Cu₂ZnSiS₂Te₂ (Fmm2)
functional: N12
CBM effective mass: 0.31 m_0

Al₅Sb₃Se₃ (Pmm2)
functional: GGA-PBEsol
CBM effective mass: 0.20 m_0

ordered HfS₁.₅Se₀.₅ (Pm), 2D sheet, 2 layers
functional: DFT-LDA
remark: doubtful
CBM effective mass: 0.39 m_0

Mg₂AgGaSe₄ (I-42m)
functional: GGA-PBEsol
CBM effective mass: 0.13 m_0

copper(II) niobate (P-1)
functional: r²SCAN
remark: not the ground state; doubtful
CBM effective mass: 2.29 m_0

CuGeNO (Pmc2₁)
functional: GGA-PBEsol
CBM effective mass: 0.52 m_0

Sn₂ZnO₃ (Pmn2₁)
functional: r²SCAN
remark: doubtful
CBM effective mass: 0.42 m_0

InS (R-3m)
functional: HSE06+D3
CBM effective mass: 0.20 m_0
lab value: InS (orthorhombic, Pnnm): electron mass 0.4 m_e

Ge₂Bi₂Se₅ (P-3m1)
functional: DFT-LDA
CBM effective mass: 0.14 m_0

SnZnSSe (P3m1), sheet, 2 layers
functional: rVV10
CBM effective mass: 0.16 m_0

Sc₂LiAgSe₄ (Ima2)
functional: GGA-PBEsol
CBM effective mass: 0.63 m_0

barium metatantalate (C2/m)
functional: SG4
CBM effective mass: 1.07 m_0